## 4H-silicon carbide in P6_3mc, substitutional B on the C site next to substitutional vanadium on the Si site, 4H polytype, charge -1, spin 1/2, on the quasi-cubic site of C and the quasi-cubic site of Si, about Cs symmetry, nucleus: C with 3 Si at 1.85 to 1.87 Å and 1 V at 1.97 Å, 1.97 Å from the atom with the most spin
HSE06 results
remark: a mean over unlike nuclei or directions; sensitive to the k-mesh
¹³C hyperfine tensor eigenvalue with the smallest absolute value: -18.1 MHz
middle principal component of the carbon-13 HFC tensor (ordered by magnitude): -18.7 MHz
largest-magnitude principal value of the ¹³C hyperfine tensor: -21.1 MHz
core polarisation term of the ¹³C isotropic HFCC: 3.34 MHz

## cubic carbon (C) in Fd-3m, substitutional Ru atom, charge -1, spin 1/2, about C3v symmetry, nucleus: C with 4 C at 1.49 to 1.55 Å, 2.7 Å from the atom with the most spin, mean of 3 alike
HSE06 results
¹³C hyperfine tensor eigenvalue with the smallest absolute value: 12.7 MHz
middle principal component of the carbon-13 HFC tensor (ordered by magnitude): 12.9 MHz
largest-magnitude principal value of the ¹³C hyperfine tensor: 16.8 MHz
core polarisation term of the ¹³C isotropic HFCC: -0.48 MHz